DFT results

[PET-OMat-S (machine-learned potential)] InKTe2 in #140, neutral vacancy on the Te sublattice (V_Te), 32-site supercell, all Δμ = 0 relative to the elemental phases: ΔEf = 1.8 eV
[GGA-PBE] (0001) hexagonal Si2V surface, d_slab = 4.2 Å: mean nearest-neighbour distance = 2.455 angstrom, film thickness (nucleus to nucleus) = 2.335 angstrom, shortest interatomic distance = 2.455 angstrom
[r²SCAN] (100) AsBGa2Sb2 surface in #44, d_slab = 7.9 Å: computed min. direct gap = 0.238 eV
[r²SCAN] TaWGe2Si2, (100) film, about 8 Å thick (on the ordered crystal's own axes): computed Eg = 0.0 eV
[GGA-PBE] MoS2Se2W in #156, neutral vacancy on the S sublattice (V_S) (site 2 of 4), 36-site supercell, all Δμ = 0 relative to the elemental phases (remark: doubtful: it includes the strain energy of another functional's geometry): ΔEf = 2.8 eV
[PET-OMat-S (machine-learned potential)] CGe3Si6Sn2 in #8: bulk modulus B0 = 72 GPa
[PBE+D3(BJ)] BiSbSeTe2 in #160, 2D sheet, 3-layer slab: cleavage energy = 0.5 J m⁻²
[GGA-PBE] Co2MnP2W in #31: atomic volume = 12 Å³/atom
[HSE06@PBE] Sb2SeTe2 in #1: computed E_gap (HOMO-LUMO) = 0.177 eV
[MACE-MPA-0 (machine-learned potential)] SrCaCu3O5 in Imm2 (remark: doubtful: the cell and its end members may not have kept one structure): energy relative to the composition-weighted average of Sr2Cu3O5 and Ca2Cu3O5 in their Immm forms = 7.983 meV atom⁻¹
[HSE06@PBE] TaNb3N4O4 in P1: computed Eg = 3.1 eV
[PET-OMAD-S+D3(BJ) (machine-learned potential)] Sb4SeS2Te3 in P1: bulk modulus B0 = 47 GPa
[r2SCAN+rVV10] KO3Pd2 in #166, substitutional Ba on the K site (Ba_K), 1 of 8 replaced (remark: doubtful: it includes the strain energy of another functional's geometry): substitution energy = -1.9 eV
[GGA-PBEsol] (11-20) C4Nb3Ta surface in #166, d_slab = 7.9 Å: WF = 3.9 eV
[GGA-PBE] CoPt, (110)-cut slab, approximately 11 Å thick, with Al on the outermost Pt sites: WF = 4.3 eV
[r2SCAN+D3(BJ)-ATM] (110) IrLaP surface in #109, d_slab = 8.7 Å (remark: doubtful: it includes the strain energy of another functional's geometry): surface energy = 1.3 J m⁻²